DFT results

Compound & Symmetry & Case & Method & Remark & Result & measured \\
\hline
BaYInO$_4$ & P2$_1$/c, no. 14 & at T = 300 K & DFT-r2SCAN & - & κ$_L$,a 3.6 W m⁻¹ K⁻¹; phonon thermal conductivity along b 3.5 W m⁻¹ K⁻¹; κ$_L$,c 3.6 W m⁻¹ K⁻¹ & - \\
Bi$_2$Se$_3$ & P2$_1$/m, no. 11 & - & HSE06 with spin–orbit coupling & - & intrinsic Seebeck coefficient at 600 K with DOS scattering -488 μV/K; intrinsic Seebeck coefficient at 900 K with DOS scattering -323 μV/K & - \\
SrIrF6 & Fm-3m & - & DFT-r2SCAN & has imaginary modes; without LO-TO splitting & highest-frequency Γ mode without LO–TO splitting 656 cm^-1 & - \\
MgTa$_2$S$_4$ & Imm2, no. 44 & at T = 300 K & DFT-r2SCAN & - & cubic anharmonic force as a percentage of the harmonic force at classical thermal displacements 14; Γ$_{4ph}$ as a percentage of Γ$_{total}$ for heat-carrying phonons 6; off-diagonal contribution to lattice thermal conductivity in percent 1 & - \\
BaAu2GeSe2S2 & C2 & - & r2SCAN and r2SCAN+rVV10 & signs depend on the cell's orientation & electronic EO coefficient r$_{61}$^el -1.97 pm/V; electronic EO coefficient r$_{43}$^el 1.13 pm/V; electronic EO coefficient r$_{12}$^el -1.86 pm/V; electronic EO coefficient r$_{63}$^el 0.99 pm/V; electronic EO coefficient r$_{32}$^el 1.13 pm/V; electronic EO coefficient r$_{52}$^el 0.71 pm/V & - \\
CuH & P63mc & - & HSE06 with spin–orbit coupling & - & thermopower S (undoped, T = 900 K) -95 μV/K & - \\
theta-CuAl2 & I4/mcm & - & DFT-r2SCAN & - & Fermi-surface rms of the electron group velocity 1.16 ×10⁶ m/s; logarithmic average phonon frequency ω$_{log}$ 21 meV; coupling-weighted RMS phonon energy 26 meV; EPC constant λ × second moment of the phonon energy ⟨ω²⟩ 280 meV²; phonon energy at 50% of the integrated e-ph coupling strength λ 25 meV; ħω_max 41 meV & - \\
Ag$_2$AlBr$_5$ & C2/c, no. 15 & - & r2SCAN+rVV10 & - & volume 30 Å³ per atom & - \\
MgPdTeO$_6$ & P$\bar{3}$1c, no. 163 & holes & HSE06 with spin–orbit coupling & - & thermopower at 900 K for a doping level of 1e+18 cm⁻³ 852 μV/K; thermopower at 900 K for a doping level of 1e+19 cm⁻³ 653 μV/K; thermopower at 900 K for a doping level of 1e+20 cm⁻³ 455 μV/K; thermopower at 900 K for a doping level of 1e+21 cm⁻³ 255 μV/K & - \\
SrCaAl$_4$O$_8$ & Imm2, no. 44 & - & DFT-r2SCAN & signs depend on the cell's orientation & piezoelectric stress coefficient e$_{15}$ -0.10 C/m2; piezoelectric stress coefficient e$_{24}$ -0.15 C/m2; piezoelectric stress coefficient e$_{31}$ -0.10 C/m2; piezoelectric stress coefficient e$_{32}$ 0.23 C/m2; piezoelectric stress coefficient e$_{33}$ -1.43 C/m2 & - \\
BaLaCuTeS$_2$ & Cmcm, no. 63 & electrons & HSE06 with spin–orbit coupling & - & peak relaxation-time-normalized power factor at 300 K 4.0 ×10¹⁰ W/(m K² s); peak relaxation-time-normalized power factor at 600 K 11 ×10¹⁰ W/(m K² s); peak relaxation-time-normalized power factor at 900 K 19 ×10¹⁰ W/(m K² s) & - \\
Sr$_2$ZnSnO$_5$ & Cmc2$_1$, no. 36 & - & DFT-r2SCAN & - & ω$_{LO}$,max 606 cm^-1 & - \\
LaInIrO$_6$ & P$\bar{3}$1c, no. 163 & - & r2SCAN and HSE06 & - & ν of the strongest IR band 466 cm^-1; infrared intensity I$_{IR}$ of the strongest IR-active phonon 3836 km/mol; total IR intensity 11224 km/mol; ω$_{LO}$,max 705 cm^-1 & - \\
KFeSe$_2$ & C2/c, no. 15 & - & r2SCAN+rVV10 & without LO-TO splitting & highest-frequency Γ mode without LO–TO splitting 307 cm^-1 & - \\
paraelectric SbSI & Pnma & - & r2SCAN+rVV10 & - & d$_{NN}$(Sb–S) 2.48 Å; d$_{NN}$(Sb–I) 3.11 Å & - \\
Ni$_3$B & Pnma, no. 62 & at T = 300 K & DFT-r2SCAN & metallic, and in good metals electrons carry most of the heat; the lattice part leaves out scattering by electrons, so may be too high & Wiedemann–Franz electronic thermal conductivity at 300 K 43 W m⁻¹ K⁻¹; phonon thermal conductivity (κ$_{ph}$) 6.8 W m⁻¹ K⁻¹; isotopically pure lattice thermal conductivity 7.0 W m⁻¹ K⁻¹; κ$_{lat}$ (grain size 100 nm) 5.1 W m⁻¹ K⁻¹; thermal diffusivity of the lattice 1.8 mm²/s; volumetric specific heat at constant volume 3.79 MJ/(m³ K); heat-capacity-weighted mean anharmonic linewidth relative to frequency (%) 1.6 & thermal conductivity 42 W/(m K) \\